NbSi2 (P6222), interstitial Re diffusion
functional: DFT-r2SCAN
Bader charge of Re (in the lowest state): -2.30 e
magnetic moment of Re (in the lowest state): 0 μB
relaxation volume (in the lowest state): 24.2 Å³
shortest Re-Si distance (in the lowest state): 2.25 Å
shortest Re-Nb distance (in the lowest state): 2.62 Å

IrO2 (P42/mnm), additional atom of rhenium, having taken the site of one Ir, which it pushed off
functional: DFT-r2SCAN
Bader charge of Re: 2.33 e
magnetic moment of Re: 0.74 μB
relaxation volume: 15.7 Å³
shortest Re-O distance: 1.88 Å
shortest Re-Ir distance: 2.41 Å

2H-MoS2, C_{S}-Re_{Mo} pair, 2H polytype, at the measured lattice, charge -1, atom: Re with 1 C at 1.97 Å and 5 S at 2.40 to 2.41 Å, part of the defect
functional: DFT-r2SCAN
Bader charge of Re (ground state): 1.06 e

Ir (Fm-3m), cleavage along a (111) plane doped with Re at Ir sites, 3.91 Re per nm² or 1 per 4 primitive cells of the plane, neutral cell, cut between atomic planes 2.22 Å apart, with Re in the crystal before cleaving
functional: DFT-r2SCAN
Bader charge of Re: 0.79 e
shortest Re-Ir distance: 2.702 Å
expansion normal to the sheet: 0.04 Å